With HSE06+D3(BJ), we obtain for As on the Se site (site 2 of 3) in ZrPt2S3Se3 (P3m1) (1 of 12 replaced) a calculated energy separation between the highest filled and lowest empty states of 0.000 eV.
Calculations on Pb on the Al site in SrAl2P2 (P63/mmc) (1 of 12 replaced) with r2SCAN50 yield a calculated energy separation between the highest filled and lowest empty states of 0.000 eV.
Calculations on Re on the Si site in SiO2 (silicon dioxide) (P6322) (with 25% rhenium) with DFT-HSE06 (remark: doubtful: the cell's symmetry or starting geometry may have kept it from a lower structure) yield a calculated energy separation between the highest filled and lowest empty states of 0.000 eV.
With DFT (LDA), we obtain for As on the Te site (next to 4 Cd) in Cd3Hg2Te5 (Cm) (1 of 15 replaced) a calculated energy separation between the highest filled and lowest empty states of 0.000 eV.
Calculations on Pt on the Re site in ReSTe (I-4m2) (1 of 8 replaced) with DFT-PBEsol yield a calculated energy separation between the highest filled and lowest empty states of 0.000 eV.
Calculations on a neutral P interstitial in In3AlP2Sb2 (Cmm2) (32-atom cell) with EV93 yield a calculated energy separation between the highest filled and lowest empty states of 0.177 eV.
Calculations on Tc on the Mn site in Rb2NaMnO4 (P21/m) (1 of 4 replaced) with DFT-HSE06 yield a calculated energy separation between the highest filled and lowest empty states of 2.159 eV and a largest on-site spin moment of 1.637 Bohr magnetons.
With DFT-r2SCAN, we obtain for Sr on the Ca site in Ca3Ag8 (Im-3m) (with 8.33% strontium) a calculated energy separation between the highest filled and lowest empty states of 0.000 eV.
With r2SCAN+D3(BJ), we obtain for neutral interstitial H in Sc6Cu2O (P21/c) (supercell of 36 atoms) a calculated energy separation between the highest filled and lowest empty states of 0.000 eV.
With HSEsol, we obtain for neutral antisite As on the Sb sublattice in In6PAs3Sb2 (P-4m2) (supercell of 24 atoms) a calculated energy separation between the highest filled and lowest empty states of 0.066 eV.
Calculations on a neutral Cd-on-Co antisite in CdCoC2O6 (R-3) (40-atom cell) with DFT-HSE06 yield a calculated energy separation between the highest filled and lowest empty states of 4.392 eV, a total spin moment ms of the cell of 9 Bohr magnetons and a largest on-site spin moment of 2.705 Bohr magnetons.
With DFT-PBEsol, we obtain for a neutral Ru-site vacancy in Nb2RuSi2 (C2/m) (supercell of 30 atoms) a calculated energy separation between the highest filled and lowest empty states of 0.000 eV.
Calculations on neutral interstitial C in Ti4SnTe8 (R-3m) (supercell of 26 atoms) with HISS yield a calculated energy separation between the highest filled and lowest empty states of 0.000 eV.
With rVV10, we obtain for In2Ga6AsSe7 (P1) (dopant pair: middle) a calculated energy separation between the highest filled and lowest empty states of 0.000 eV.
Calculations on Cu substituting for Hg (site 2 of 2) in MgCdHgS3 (P3m1) (1 in 6) with DFT-HSE06 yield a calculated energy separation between the highest filled and lowest empty states of 0.000 eV.
With vdW-DF3-opt1, we obtain for C on the O site in beta-lead(IV) oxide (with 12.5% carbon) a calculated energy separation between the highest filled and lowest empty states of 0.000 eV.